Calculated properties

Q: What does HSE06 give for SrMnBi2 in I4/mmm?
A: The calculated band gap E_g is 0.00 eV.

Task: estimate the r²SCAN result for TbCoSi3 in I4mm.
Answer: bulk modulus B_0 133 GPa

Task: estimate the r²SCAN result for Ti5Rh4Ga in P4/mmm.
Answer: enthalpy of formation -0.70 eV atom⁻¹

Task: estimate the r²SCAN result for Sr3AuIn3Ge2 in P-62m.
Answer: average Sr Bader charge 1.34 e, average Au Bader charge -1.31 e, average In Bader charge 0.00 e and average Ge Bader charge -1.37 e

Task: estimate the r²SCAN+rVV10 result for BaZnOTe in P6_3mc.
Answer: hydrostatic pressure coefficient of the energy gap 83.0 meV/GPa, calculated bandgap volume deformation potential α_V -4.13 eV, calculated slope of the minimum direct gap vs. ln(V/V_0) -4.13 eV and modulus of hydrostatic compression 49.7 GPa

Q: What does r²SCAN give for Ti3Cu3N in Fd-3m?
A: The enthalpy of formation is -0.69 eV atom⁻¹.

Q: What does r²SCAN+rVV10 give for K3As11 in Pbcn?
A: The average K Bader charge is 0.80 e and the average As Bader charge is -0.22 e.

Q: What does r²SCAN give for KYBeF6 in P2_1/m?
A: The m_h* along b is 6.5 m0, the hole effective mass at 7° from [10−1] is 7.6 m0 and the hole effective mass along [101] is 22 m0.

Q: What does r²SCAN give for Th3CmO8 in R-3m?
A: The CIELAB lightness L* is 44, the CIELAB red-green coordinate a* is 0.00, the yellowness (b*) is 0.00 and the CIELAB chroma C* is 1.

Q: What does r²SCAN give for Hf5PdSn3 in P6_3/mcm?
A: The plasma frequency ω_p is 2.87 eV, the root-mean-square Fermi velocity is 3.18 ×10⁵ m/s, the product of resistivity and mean free path is 20.8 ×10⁻¹⁶ Ω m², the minimum plasma frequency is 2.03 eV, the largest intraband plasma frequency is 4.04 eV and the resistivity–mean free path product along the best axis is 11.5 ×10⁻¹⁶ Ω m².

Task: estimate the r²SCAN+rVV10 result for Na2HfSnSe4 in P2/m.
Answer: nearest-neighbour Hf–Se distance 2.66 Å, nearest-neighbour Na–Se distance 2.91 Å and nearest-neighbour Sn–Se distance 2.92 Å

Task: estimate the r²SCAN+rVV10 result for C15H20N2O3 in Cc.
Answer: nearest-neighbour H–O distance 0.98 Å, nearest-neighbour H–N distance 1.06 Å, nearest-neighbour C–H distance 1.08 Å, nearest-neighbour C–O distance 1.25 Å, nearest-neighbour C–N distance 1.34 Å and closest C–C contact distance 1.36 Å